Simulation summary

1. V4Mn3Cu (Pmma): DFT (r2SCAN) (remark: the magnetic order is undecided) maximum local magnetic moment 2.52 μ_B, μ_0M_s 0.00 T, magnitude of the spin polarization at the Fermi level 0.00 %